DFT results

Ti$_2$MoCo (P4/mmm) was studied in r2SCAN (remark: doubtful: it includes the strain energy of another functional's geometry), where its formation energy from the elements equals -0.22 eV/atom.

Within PET-OMat-S (machine-learned potential), Co$_2$Cu$_2$NiAg (Cm) ((2+2) SL) is found to have a compression modulus of 150 GPa.

GaAlSeS (P3m1) was studied in MGGAC, where its conduction-band effective mass equals 0.60 m₀.

A sheet of TaSe2 (two layers, turned 180°, Se over Se) was studied in rVV10, where its work function Φ equals 4.84 eV.

CsAg$_2$BrCl$_2$ (Cmcm) was studied in PBEsol, where its hole effective mass (harmonic mean over directions) equals 1.414 m₀.

Within PBEsol+DMFT, Co$_2$AgSn (P4/mmm) is found to have a calculated electronic band gap of 0.00 eV.

Within PBEsol, Ca$_2$HfTiSb$_4$ (P2/m) ((1+1) SL) is found to have a formation energy from the elements of -0.70 eV/atom.

ReMoB$_2$ (P2/c) ((2+2) SL) was studied in PBEsol, where its cell volume per atom equals 10.0 Å³/atom.

Within r2SCAN, ditantalum silicide (Ta$_2$Si) (I4/mcm) is found to have a density of states N(E) averaged over approximately E$_F$ ± 0.4 eV of 0.538 states/eV per atom.

Within SCAN, FeCoNiPt (Pmm2) ((1+1) SL) is found to have a density of states N(E) averaged over approximately E$_F$ ± 0.4 eV of 0.578 states/eV per atom, a spin polarization near the Fermi level of -50.58 % and a largest local magnetic moment (spin contribution) of 3.220 μ_B.

Within PBEsol+DMFT, A15 V3Ga (Pm-3n) is found to have a largest screened d-shell local moment in the paramagnetic phase of 0.440 μ_B, a largest instantaneous d-shell moment m$_{inst}$ of 1.920 μ_B and a mass enhancement m*/m of 1.404.

CaMg$_2$Se$_3$ (P$\bar{3}$m1) was studied in SCAN, where its hole effective mass (harmonic mean over directions) equals 0.437 m₀.

Within LAK, TiWRu6Al4 (Pmmm) (1 + 1 superlattice) is found to have a density of states N(E) averaged over approximately E$_F$ ± 0.4 eV of 0.420 states/eV per atom.

Within rVV10, ZrMoSe$_4$ (Cm) is found to have a formation energy from the elements of -0.79 eV/atom.

Within r²SCANh, PbSeS (P2/m) (1 + 1 superlattice) is found to have an onset energy of strong light absorption (abs. coeff. 10/μm) of 1.617 eV, a reflectance at 589 nm of 27.37 %, a real part of the complex refractive index at 589 nm of 3.015, an extinction coefficient k at 589 nm of 0.695, a real part of the complex refractive index at 193 nm of 1.594 and an extinction coefficient k at 193 nm of 1.901.

Within BEEF-vdW, Rh$_{10}$SnPb (Cmmm) ((2+2) SL) is found to have a calculated electronic band gap of 0.00 eV.